Calculated properties

At the HSE level, Pb substituting for Sn (next to 1 Ge and 3 Sn) in Sn5Ge2Si5 (Pm) (1 in 10) (remark: doubtful: it includes the strain energy of another functional's geometry) shows a ΔE$_{sub}$ of 0.6 eV.

According to HSE, Bi substituting for As (site 1 of 2) in RuAsSe (P21) (1 in 12) (remark: doubtful: it includes the strain energy of another functional's geometry) has a ΔE$_{sub}$ of 1.5 eV.

At the GGA-PBEsol level, Mg substituting for In in HoAg2In (Fm-3m) (1 in 8) shows a ΔE$_{sub}$ of 0.2 eV.

At the WC level, $\mathrm{C_{N}}$ in In$_5$N$_2$As$_3$ (Cm) (1 in 6) (remark: doubtful: it includes the strain energy of another functional's geometry) shows a ΔE$_{sub}$ of 2.3 eV.

At the r2SCAN+D3(BJ) level, N substituting for O in Ca4AsBiO (I4mm) (1 in 5) shows a ΔE$_{sub}$ of 4.8 eV.

At the HSE level, $\mathrm{Br_{S}}$ (next to 1 Cu and 3 Sc) in CuSc$_4$YS$_8$ (R3m) (1 in 16) (remark: doubtful: it includes the strain energy of another functional's geometry) shows a ΔE$_{sub}$ of 0.7 eV.

At the MACE-MPA-0 (machine-learned potential) level, P substituting for Te (site 2 of 4) in Pb3Sn2SeTe4 (Cm) (1 in 12) shows a ΔE$_{sub}$ of 1.3 eV.

At the GGA-PBEsol level, $\mathrm{Ge_{Sb}}$ (site 4 of 4) in Al$_2$Ga$_5$Sb$_7$ (I$\bar{4}$m2) (1 in 14) shows a ΔE$_{sub}$ of 0.6 eV.